Calculated properties

gas-phase dissociative ionization e⁻ + Si(OH)(OMe)3 → Si(OMe)3 + OH⁺ + 2 e⁻ by B2GP-PLYP-D3(BJ)//ωB97X-D3(BJ) (remark: not checked against measurements) → 0 K thermochemical threshold energy 18.77 eV
the gas-phase dissociative electron attachment e⁻ + SnF2I → SnF2 + I⁻ by CCSD(T)//ωB97X-D3(BJ) (remark: not checked against measurements) → 0 K thermochemical threshold energy -2.50 eV
the gas-phase dissociative ionization e⁻ + PH2(OtBu) → PH2⁺ + OtBu + 2 e⁻ by B2GP-PLYP-D3(BJ)//ωB97X-D3(BJ) (remark: not checked against measurements) → 0 K thermochemical threshold energy 13.14 eV
gas-phase ion-pair formation e⁻ + Br2 → Br⁺ + Br⁻ + e⁻, parent molecule: bromine by CCSD(T)//ωB97X-D3(BJ) (remark: not checked against measurements) → 0 K thermochemical threshold energy 10.25 eV
the gas-phase ion-pair formation e⁻ + TaCl4(acac) → TaCl3(acac)⁺ + Cl⁻ + e⁻, acac: acetylacetonato by ωB97M-V//ωB97X-D3(BJ) (remark: not checked against measurements) → 0 K thermochemical threshold energy 6.41 eV
the gas-phase dissociative electron attachment e⁻ + ZrCl2(OMe)2 → ZrCl(OMe)2 + Cl⁻ by B2GP-PLYP-D3(BJ)//ωB97X-D3(BJ) (remark: not checked against measurements) → 0 K thermochemical threshold energy 1.62 eV
dissociative electron attachment to gas-phase NiHF yielding NiH⁻ + F by PBE0-D3(BJ)//ωB97X-D3(BJ) (remark: not checked against measurements; a ground state's spin is unsure) → 0 K thermochemical threshold energy 3.81 eV
dissociative electron attachment to gas-phase TaF4(NCO) yielding TaF3(NCO)⁻ + F by B2GP-PLYP-D3(BJ)//ωB97X-D3(BJ) (remark: not checked against measurements) → 0 K thermochemical threshold energy 4.00 eV